{"compound": "gas-phase ion-pair formation e⁻ + AlH2(hmds) → AlH(hmds)⁺ (rearranged) + H⁻ + e⁻", "system": "hmds: bis(trimethylsilyl)amido", "method": "PBE0-D3(BJ)//ωB97X-D3(BJ)", "remark": "not checked against measurements", "E_th (thermochemical, 0 K) [eV]": 8.41}
{"compound": "CH3CHCHCH2* → CH2CHCHCH2* + H* on Mo(110)", "method": "harmonic transition-state theory on RPBE//rev-vdW-DF2", "log10(k_f/s⁻¹) at 200 °C": 10.6, "log10(k_f/s⁻¹) at 300 °C": 11.0, "log10(k_f/s⁻¹) at 400 °C": 11.4, "log10 of the reverse rate constant in s⁻¹ at 300 °C, per site at unit coverages": 6.6}
{"compound": "a free-standing (110) film of 8 cation layers cut from tetragonal (P42/nmc) HfO2", "system": "indexed on a 3.6 × 3.6 × 5.2 Å cell, in-plane lattice relaxed, with areas as cut, bare", "method": "LDA on r2SCAN+rVV10 geometries", "remark": "not checked against measurements", "E_surf (mean of both faces) [J/m2]": 1.96, "ΔE_tot w.r.t. the bulk P21/c phase [meV per cation]": 512.5, "E(parent bulk) − E(monoclinic P21/c bulk) [meV per cation]": 114.6, "absolute vacuum-level difference between the two surfaces [eV]": 0.01}
{"compound": "Al4Ca", "space_group": "I4/mmm", "system": "0.2 at.% excess Al", "method": "PBEsol + dilute-defect thermodynamics", "remark": "the same calculation in r2SCAN missed its lab check on diffusion in compounds; a lower path may exist", "Q_eff for basal-plane diffusion via Ca vacancies at 300 °C, E_f + E_m [eV]": 3.00, "apparent basal-plane diffusion activation energy at 300 °C, Al antisite–vacancy complex mechanism, formation plus migration [eV]": 2.01, "effective activation energy for divacancy-mediated diffusion in the basal plane at 300 °C (formation + migration) [eV]": 2.70, "Q_eff (E_f + E_m) for diffusion via Ca interstitials, ⊥ c, 300 °C [eV]": 5.21}
{"compound": "Lu2Ni3Si5", "space_group": "Ibam", "system": "r2SCAN structure, axes c < a < b", "method": "PBEsol + Boltzmann transport with a constant mean free path", "remark": "the same calculation in r2SCAN missed its lab check", "ordinary Hall coefficient R_0 at 295 K in a weak field parallel to a (negative for electron-like carriers) [×10⁻¹⁰ m³/C]": 7.71, "ordinary Hall effect (OHE) coefficient in a weak b-axis magnetic field at 295 K (negative for electrons) [×10⁻¹⁰ m³/C]": 7.08, "R_H (ordinary, B → 0, B ∥ c, T = 295 K, negative if electron-like) [×10⁻¹⁰ m³/C]": 8.20, "low-field ordinary Hall constant at 295 K, averaged over field directions (positive if hole-like) [×10⁻¹⁰ m³/C]": 7.66}
{"compound": "gaseous ZnMeEt", "system": "name: ethyl(methyl)zinc", "method": "B2GP-PLYP-D3(BJ)//ωB97X-D3(BJ)", "remark": "not checked against measurements", "adiabatic ionization potential [eV]": 8.40}
{"compound": "amorphous Ni50Zr50", "system": "without spin", "method": "r²SCAN", "remark": "not checked against measurements; a learned potential made the glass", "density [g cm⁻³]": 7.52, "density of states at the Fermi level [states/(eV atom)]": 0.84}
{"compound": "silicon-I", "system": "S_{Si}-N_{i} associate, charge +1, Cs symmetry, local vibrational mode: the highest of 3", "method": "PBEsol at r2SCAN's lattice", "harmonic vibrational frequency (64-site supercell, single k-point) [1/cm]": 1027}
{"compound": "fluorinated (111) face of bixbyite-structured In2O3 carrying 10.1 fluorine atoms per square nanometer", "system": "surface In atom (bonded to 4 F and 2 O; 1.3 Å below the surface's top heavy atom)", "method": "HSE06 ΔSCF on r2SCAN+rVV10 geometries", "remark": "its lab check passed, but had no case like this; one of several forms of this termination; its calibration, in a metal, may not carry over", "In 3d5/2 binding energy (referenced to the vacuum level, calibrated to one measured line) [eV]": 451.82}
{"compound": "rutile TiO2 with 2 Al for Ti and 1 O vacancy in 8 formula units", "system": "lowest arrangement found, (101) film clamped to the lattice of MoO2, space group P1, the ideal rutile cell's axes, single domain at 0 K and fixed strain", "method": "GGA-PBEsol", "remark": "the same calculation in r2SCAN+rVV10 missed its lab check; the cell is polar, so this may be a frozen ferroelectric's response; undoped rutile TiO2 comes out much too soft", "effective dielectric constant perpendicular to the film plane over a ±1 MV/cm field range": 73.6, "induced polarization along the film normal at E = 1 MV/cm (stiffer bias polarity) [μC/cm2]": 6.14, "ESD (1 MV/cm, field normal to film, stiffer sense) [J/cm³]": 2.97}
{"compound": "amorphous SiO2 with a surface OH concentration of 4.1 × 10¹⁴ cm⁻²", "system": "etch step (*O)3SiF + HCl(g) → (*O)2SiClF + *OH (HCl breaking the Si-O back bond), bonded neighbors of one Si in the initial state: F (1.59 Å), O (1.60 Å), O (1.63 Å), O (1.63 Å), lateral cell area 1.45 nm²", "method": "transition-state theory on RPBE//r2SCAN+rVV10", "remark": "r2SCAN+rVV10 missed its lab check on barriers; one patch of a glass that a learned potential made; one site of one small amorphous model; the reference surface relaxed to a lower form; the surface is metastable, as it has a lower form", "base-10 logarithm of the forward rate per unoccupied site in s⁻¹, from the gas at 1 Torr, 25 °C": -21.3, "base-10 logarithm of the forward rate per unoccupied site in s⁻¹, from the gas at 1 Torr, 250 °C": -11.1, "base-10 logarithm of the forward rate per unoccupied site in s⁻¹, from the gas at 1 Torr, 600 °C": -5.5}
{"compound": "a-InGaZnO4 (cooling rate 270 K/ps)", "system": "Zn atom (bonded to 4 O; 3.39 Å from the defect) at an O vacancy (charge +2; the missing O was bonded to 1 In, 1 Ga and 1 Zn; nearest metals Zn at 2.0 Å, In at 2.3 Å, Ga at 2.5 Å, Zn at 3.1 Å and In at 3.3 Å)", "method": "LAK on r2SCAN geometries", "remark": "such values missed their lab check; a learned potential made the glass; the sign means little, as η is near 1", "C_Q (e²qQ/h) of ⁶⁷Zn [MHz]": 34.2}
{"compound": "polar orthorhombic (Pca21) Hf0.5Zr0.5O2 with Mg on 9.38% of the cation sites and compensating vacancies on 4.69% of the O sites", "system": "fully relaxed Zr15Hf14Mg3O61 supercell, one special quasi-random structure", "method": "GGA-PBEsol", "remark": "not checked against measurements", "Hill bulk modulus, B_H [GPa]": 187, "Hill-averaged shear modulus [GPa]": 79}
{"compound": "gas-phase dissociative ionization e⁻ + MoMeF3 → MoMeF2⁺ + F + 2 e⁻", "method": "CCSD(T)//ωB97X-D3(BJ)", "remark": "not checked against measurements", "E_th (thermochemical, 0 K) [eV]": 13.54}
{"compound": "bismuth at the Σ7 (321)[-111] symmetric tilt grain boundary in fcc aluminum", "system": "areal solute density 1/1.19 nm⁻²", "method": "GGA-PBEsol", "remark": "the same calculation in r2SCAN missed its lab check", "lowest segregation energy, referenced to a substitutional site in bulk Al (negative values favour segregation) [eV]": -1.06}
{"compound": "O + La system (two neutral atoms in free space)", "system": "lowest-energy state found, with respect to the isolated atoms", "method": "scalar-relativistic Hartree-Fock", "remark": "not checked against measurements; the basis may hold a barely bound electron too tightly", "energy relative to the separated atoms at R = 0.35 Å [eV]": 2301.5}
{"compound": "TiCl4 adsorbed on bare Ge(100), with buckled dimers (p(2×2))", "system": "coverage 0.78 per nm², intact", "method": "r2SCAN+rVV10", "slab deformation energy [eV]": 0.36, "distortion energy of the adsorbate, E_dist,ads [eV]": 1.61, "adsorbate-surface interaction energy relative to the deformed fragments [eV]": -3.12, "non-local van der Waals contribution to the adsorption energy [eV]": -0.45, "ΔZPE of adsorption [eV]": 0.01, "highest harmonic wavenumber of the adsorbate [1/cm]": 459}
{"compound": "Bi2 Ge3 Te6", "space_group": "R3m", "system": "structure optimized with r2SCAN", "method": "r2SCAN + Boltzmann transport with a constant relaxation time", "remark": "this method missed its lab check on Hall coefficients for a constant mean free path; without dispersion, so weakly bound layers or chains may lie too far apart; its Fermi surface is small, so slight doping could change this greatly; it has a gap, or nearly one, in some functional, so may be no metal; a component's sign depends on the scattering that is assumed", "ordinary Hall coefficient R_0 at 295 K in a weak field parallel to a (negative for electron-like carriers) [×10⁻¹⁰ m³/C]": -711, "R_H (ordinary, B → 0, B ∥ c, T = 295 K, negative if electron-like) [×10⁻¹⁰ m³/C]": -86.9, "low-field ordinary Hall constant at 295 K, averaged over field directions (positive if hole-like) [×10⁻¹⁰ m³/C]": -503}
{"compound": "otherwise clean Si(001)-2×1, with its top layer of Ge", "system": "reaction AsH* → As* + H* (decomposition of an adsorbed fragment; the group's H moves to a surface Ge atom that is two bonds from its site) bridging the two atoms of one dimer (Ge and Ge), in-plane supercell area of 2.36 nm²", "method": "HSE06-D3(BJ)//r2SCAN+rVV10", "remark": "not checked against measurements", "reaction energy [eV]": 0.29}
{"compound": "O + Tc system (two neutral atoms in free space)", "system": "most stable electronic state found, plus sign indicates excess positive charge on the Tc side", "method": "scalar-relativistic r2SCAN", "μ at 0.15 Å separation [D]": 0.78, "μ at 0.2 Å separation [D]": -1.78, "μ at 0.25 Å separation [D]": -1.68, "μ at 0.3 Å separation [D]": -1.62, "μ at 0.35 Å separation [D]": -1.60, "μ at 0.4 Å separation [D]": -1.65}
{"compound": "CH4 adsorbed on a free monolayer of MoS2, with one top S in 16 missing", "system": "coverage 0.72 per nm², intact", "method": "HSE06-D3//r2SCAN+rVV10", "remark": "not checked against measurements", "adsorption energy, negative when adsorption is favourable [eV]": -0.24}
{"compound": "P21/c Hf0.5Zr0.5O2", "system": "fully relaxed Hf16Zr16O64 supercell, one special quasi-random structure", "method": "r2SCAN+rVV10", "smallest pseudocubic lattice constant [Å]": 5.109, "intermediate pseudocubic lattice constant [Å]": 5.208, "maximum pseudocubic lattice parameter [Å]": 5.275}
{"compound": "Al1 Sc1", "space_group": "Pm-3m", "system": "O_{i} defect, p(H2O) = p(H2) = 1 bar, assuming no compound formation", "method": "r2SCAN+rVV10 on rescaled r2SCAN geometries", "remark": "not checked against measurements; beyond the dilute limit, so only a formal value", "base-10 logarithm of the solid solubility of oxygen at 100 °C in atoms per matrix atom": 35.3, "base-10 logarithm of the solid solubility of oxygen at 400 °C in atoms per matrix atom": 18.8, "base-10 logarithm of the solid solubility of oxygen at 800 °C in atoms per matrix atom": 11.3}
{"compound": "layered hexagonal (held flat) AlN with Mg on 16.7% of the cation sites and Ta on 8.33% of the cation sites", "system": "clamped to the wurtzite phase's (0001) plane at -3% biaxial strain, one quasi-random Al36Mg8Ta4N48 cell", "method": "r2SCAN+rVV10", "remark": "not checked against measurements", "a lattice parameter [Å]": 3.084, "lattice constant c [Å]": 4.641}